crystal	case	functional	remark	infrared intensity (per cell, field normal to the surface) [km/mol]
hydroxylated (101) face of α-cristobalite SiO2 with 4.9 OH nm⁻² present as single silanols	band of the antisymmetric Ga-O stretch of OH bonded to Ga (one mode per cell) at the reacting site before the step Ga-O-H* + HfCl4 → Ga-O-HfCl3* + HCl (earlier: GaMe3 binds at O-H and loses Me as CH4, then H2O replaces the grafted group's Me with OH, releasing CH4 (twice)), A_cell = 1.6 nm²	DFT (PBEsol)	not checked against measurements; another conformer than in r2SCAN+rVV10; less sure, as it couples to atoms that were held	1.6